Simulation summary

1. SnZnTe2 (No. 156): MVS average electron effective mass 0.32 m0